Calculations on the (110) surface of HfNbC2 (space group P4/nmm) with learned potential, on a structure that it relaxed and DFT didn't yield an adsorption energy of CO by a learned potential, on a structure that it relaxed and DFT didn't of -0.66 eV.

With learned potential, on a structure that it relaxed and DFT didn't, we obtain for the (001) surface of Hf2Os3Al2 (space group I4/mmm) (slab: large) an adsorption energy of CO by a learned potential, on a structure that it relaxed and DFT didn't of -0.68 eV.

Calculations on the (0001) surface of Zr2NiAl3 (space group R-3m) with learned potential, on a structure that it relaxed and DFT didn't yield an adsorption energy of CO by a learned potential, on a structure that it relaxed and DFT didn't of -2.98 eV.

With learned potential, on a structure that it relaxed and DFT didn't, we obtain for the (100) surface of Zr2IrAu2In (space group Amm2) an adsorption energy of CO by a learned potential, on a structure that it relaxed and DFT didn't of -1.04 eV.

Calculations on the (110) surface of IrCuAl2 (space group Fm-3m) with learned potential, on a structure that it relaxed and DFT didn't yield an adsorption energy of CO by a learned potential, on a structure that it relaxed and DFT didn't of -1.22 eV.

Calculations on the (110) surface of pyrite-type PtBi2 (space group Pa-3) with learned potential, on a structure that it relaxed and DFT didn't yield an adsorption energy of CO by a learned potential, on a structure that it relaxed and DFT didn't of -0.80 eV.

Calculations on the (110) surface of TiW2Au (space group P4/nmm) with learned potential, on a structure that it relaxed and DFT didn't yield an adsorption energy of CO by a learned potential, on a structure that it relaxed and DFT didn't of -1.89 eV.

Calculations on the (010) surface of Mg5NbRh4 (space group Cmmm) with learned potential, on a structure that it relaxed and DFT didn't yield an adsorption energy of CO by a learned potential, on a structure that it relaxed and DFT didn't of -0.22 eV.

Calculations on the (0001) surface of PdPtGa2Al (space group P3m1) with learned potential, on a structure that it relaxed and DFT didn't yield an adsorption energy of CO by a learned potential, on a structure that it relaxed and DFT didn't of -0.27 eV.

Calculations on the (011) surface of CoNi3Ge4 (space group Pm) with learned potential, on a structure that it relaxed and DFT didn't yield an adsorption energy of CO by a learned potential, on a structure that it relaxed and DFT didn't of -1.27 eV.

With learned potential, on a structure that it relaxed and DFT didn't, we obtain for the (011) surface of orthorhombic NiGe (space group Pnma) an adsorption energy of CO by a learned potential, on a structure that it relaxed and DFT didn't of -0.78 eV.

With learned potential, on a structure that it relaxed and DFT didn't, we obtain for the (001) surface of MgTiON (space group P4/nmm) (slab: large) an adsorption energy of CO by a learned potential, on a structure that it relaxed and DFT didn't of -0.58 eV.

With learned potential, on a structure that it relaxed and DFT didn't, we obtain for the (0001) surface of Rh15Pt8Sn5 (space group R-3m) an adsorption energy of CO by a learned potential, on a structure that it relaxed and DFT didn't of -1.17 eV.

With learned potential, on a structure that it relaxed and DFT didn't, we obtain for the (0001) surface of Nb3Ge2N2 (space group P-6m2) (slab: large) an adsorption energy of CO by a learned potential, on a structure that it relaxed and DFT didn't of -0.10 eV.